Calculated properties

At the DFT-LDA level, Zr$_{3}$ZnC (Pm$\bar{3}$m) shows a calculated electronic band gap of 0.00 eV.
According to AFQMC, RbAlC$_{2}$O$_{6}$ (R$\bar{3}$) has an E$_{coh}$ of 5.681 eV/atom.
At the EAM (force field) level, Ti$_{2}$AgAl$_{3}$ (Cmmm) (remark: doubtful: it relaxed to a cell whose proportions differ from the given one's by over 8%; without LO-TO splitting) shows a top zone-centre optical mode of 276 cm-1.
According to LDA (VWN), TaPd$_{2}$Ga (P4/mmm) has a N(E) within ~0.2 eV of E$_{F}$ of 0.637 states/eV per atom and an average electron speed at the Fermi level of 4.980 10⁵ m/s.
According to r²SCAN, La$_{4}$Mg$_{3}$Ga (R$\bar{3}$m) has a volume of 30.1 Å³/atom.
At the r2SCAN+rVV10 level, NaIn$_{3}$P$_{2}$Te$_{2}$ (P$\bar{4}$m2) shows a volume of 30.9 Å³/atom.
At the PBE0-1/3 level, Mg$_{2}$HgZnSe$_{4}$ (R3m) shows a calculated electronic band gap of 2.66 eV.
At the r²SCAN level, B$_{4}$CO$_{4}$ (I$\bar{4}$) (at a pressure of 5 GPa) shows a minimum optical phonon frequency ω$_{min}$ at the Γ point (imaginary modes negative) of 496.3 cm-1, a lattice thermal conductivity at room temperature, averaged over x, y and z of 160.1 W/m·K, a phonon thermal conductivity perpendicular to the c-axis at room temperature of 161.9 W/m·K, a lattice contribution to the c-axis thermal conductivity at room temperature of 156.4 W/m·K and an average lattice thermal conductivity of the isotopically pure crystal at room temperature of 170.8 W/m·K.